{"compound": "Nb₂Ni", "space_group": "I4/mcm", "system": "+1.6% biaxial strain in the (100) plane", "method": "DFT-HSE06", "volume [Å³ per atom]": 15.6}
{"compound": "CoPdNi₂", "space_group": "R3m", "system": "+2.4% biaxial strain in the (0001) plane, other dimensions held", "method": "PET-OMat-S (machine-learned potential)", "remark": "without LO-TO splitting", "top optical phonon [cm⁻¹]": 275}
{"compound": "Cd₂SnPbGe₂P₂As₂", "space_group": "P1", "system": "+1.6% biaxial strain in the (100) plane", "method": "MACE-MPA-0 (machine-learned potential)", "volume [Å³ per atom]": 25.2}
{"compound": "NbVAu₂", "space_group": "P4/mmm", "system": "-0.75% biaxial strain in the (110) plane", "method": "DFT-HSE06", "calculated band gap [eV]": 0.00}